Calculated properties

Within r²SCAN+rVV10, the reaction (O)2AlMe* + H2O → (O)2Al(OH)* + CH4 (co-reactant's ligand exchange; following O-H* + AlMe3 → O-AlMe2* + CH4 and then O-H* + O-AlMe2* → (O)2AlMe* + CH4; the grafted Al is bonded to two O and one OH of the surface) on α-Al2O3(0001), hydroxylated, 15.3 bridging OH groups/nm² (slab model with a 1.37 nm² lateral cell) (remark: this method missed its lab check on barriers) is found to have an Ea from the adsorbed state of 1.12 eV, an ETS − E(separated reactants) of 0.42 eV and a reverse barrier height with respect to the products in their adsorbed state of 2.17 eV. Within r²SCAN+rVV10, the etch step (*O)2SiF2 + Cl2(g) → (*O)SiClF2 + *OCl (Cl2 breaking the Si-O back bond; once the site has reacted with 1 HF) on α-quartz SiO2(10-10) with 7.6 vicinal silanols per nm² (1.31 nm² cell) (remark: this method missed its lab check on barriers; a lower path may exist) is found to have an Ea (from the adsorbed state) of 3.08 eV, an energy of the transition state with respect to the infinitely separated reactants of 2.70 eV, an Ea (reverse) of 0.77 eV and an overall Ea (max. rise from any state to a later state) of 3.08 eV. The reaction PH3(g) → PH2* + H* (dissociative adsorption; PH2 goes to the Si atom and H to the Ge atom) at the two atoms of one dimer (bare Si and bare Ge) on adsorbate-free Si0.5Ge0.5(001)-(2×1) with its in-plane lattice constrained to that of Si (−2.0%) (slab model with a 2.36 nm² lateral cell) was studied in r²SCAN+rVV10 (remark: this method missed its lab check on barriers; one random arrangement of the alloy), where its Ea from the adsorbed state equals 0.86 eV, its ETS − E(separated reactants) equals -0.41 eV and its energy barrier of the reverse step equals 1.44 eV. Within r²SCAN+rVV10, the reaction H2S(g) → SH* + H* (dissociative adsorption; SH goes to the In atom and H to the P atom) at two top atoms that face each other across a trough (bare In and bare P) on bare InP (110) surface (simulation box cross-sectional area: 1.47 nm2) (remark: this method missed its lab check on barriers) is found to have an activation energy Ea measured from the adsorbed state of 0.20 eV, a barrier height measured from the separated reactants of -0.69 eV and an Ea (reverse) of 0.25 eV. The etch step (*Ge)SiH2F → *GeH + SiHF(g) (SiHF leaving) on H/Ge(111) at a coverage of one H on every top-layer Ge atom (simulation box with 1.25 nm² in-plane area) was studied in r²SCAN+rVV10 (remark: this method missed its lab check on barriers; the products lie above the transition state; the saddle covers only part of the step), where its Ea equals 1.95 eV and its effective barrier (largest energy rise from an earlier to a later state along the pathway, including desorption) equals 2.69 eV. Within ωB97M-V//r²SCAN+rVV10 with a CCSD(T) cluster correction, the ligand transfer F* + Hacac → acac* + HF, which hands acac to a top Si atom (originally bonded to 3 N and 1 F) on F/NH-terminated β-Si3N4(0001) (6.0 F/nm², 6.0 NH/nm²) (periodic surface cell, 1.50 nm² in area) (remark: r2SCAN+rVV10 missed its lab check on barriers) is found to have an Ea from the adsorbed state of 2.21 eV, an ETS − E_separated reactants of 1.63 eV, an energy barrier of the back reaction from the adsorbed products of 1.40 eV and an overall activation energy with desorption included, taken as the largest climb from any state to a later one of 2.21 eV. The reaction NH3(g) + C2H5* → NH2* + C2H6(g) (exchange with a surface group; the molecule's H atom bonds to the surface group's C atom, and the rest of the molecule stays on the surface) at a surface In atom on otherwise hydrogen-covered InN(0001) surface (three-quarters of the surface atoms H-terminated, an adjacent In among them, A = 1.30 nm² per cell) was studied in HSE06-D3(BJ)//r²SCAN+rVV10 (remark: not checked against measurements), where its Ea from the adsorbed state equals 1.51 eV, its ETS − E(separated reactants) equals -0.08 eV and its reverse barrier height with respect to the products in their adsorbed state equals 0.52 eV. The reaction O-H* + ZnEt2 → O-ZnEt* + C2H6 (first ligand exchange) on hydroxylated ZrO2(-111) of the monoclinic phase, with 4.5 bridging OH groups per nm² (simulation box cross-sectional area: 1.33 nm2) was studied in RPBE//r²SCAN+rVV10 (remark: r2SCAN+rVV10 missed its lab check on barriers; a higher saddle may lie on the way; a lower path may exist), where its activation energy Ea measured from the adsorbed state equals 0.89 eV, its barrier height measured from the separated reactants equals 1.19 eV, its back-reaction barrier from the surface-bound products equals 1.60 eV and its effective barrier with desorption included (largest climb from any state to a later one along the reaction path) equals 1.19 eV. The ligand transfer F* + SiHCl(CH3)2 → H* + SiFCl(CH3)2, which hands H to a top Zr atom (originally bonded to 6 F) on beta-ZrF4 (100) (periodic surface cell, 1.54 nm² in area) was studied in rev-vdW-DF2//r²SCAN+rVV10 (remark: r2SCAN+rVV10 missed its lab check on barriers; a lower path may exist), where its Ea from the adsorbed state equals 0.89 eV, its ETS − E_separated reactants equals 0.37 eV, its energy barrier of the back reaction from the adsorbed products equals 0.25 eV and its overall activation energy with desorption included, taken as the largest climb from any state to a later one equals 1.58 eV. The ligand transfer F* + AlCl(CH3)2 → CH3* + AlFCl(CH3), which hands CH3 to a top In atom (originally bonded to 3 O and 3 F) on F-terminated bixbyite In2O3(111) (3.4 F nm⁻²) (periodic surface cell, 1.78 nm² in area) was studied in ωB97M-V//r²SCAN+rVV10 (remark: r2SCAN+rVV10 missed its lab check on barriers; a higher saddle may lie on the way; the barrier may be largely the molecule's release from another site; the reagent may bind far more strongly at the surface's O), where its Ea from the adsorbed state equals 1.74 eV and its overall activation energy with desorption included, taken as the largest climb from any state to a later one equals 3.02 eV. The reaction NH2* + H* → NH* + H2(g) (elimination from an adsorbed fragment; the group's H leaves with the other site's H) at two bonded surface atoms (Al-NH2 and N-H) on otherwise clean AlN(10-10) surface (slab model with a 1.23 nm² lateral cell) was studied in HSE06-D3(BJ)//r²SCAN+rVV10 (remark: not checked against measurements; a structure isn't fully relaxed; the surface rearranged as it relaxed), where its ΔE‡ (from the start of the path) equals 6.01 eV. Within ωB97M-V//r²SCAN+rVV10, the reaction SbH3(g) → SbH2* + H* (dissociative adsorption; SbH2 goes to the Ga atom and H to the Sb atom) at two bonded surface atoms (bare Ga and bare Sb) on clean GaSb(110) (1.58 nm² cell) (remark: r2SCAN+rVV10 missed its lab check on barriers) is found to have an Ea from the adsorbed state of 1.13 eV, an ETS − E(separated reactants) of 0.45 eV and an energy barrier of the reverse step of 0.89 eV.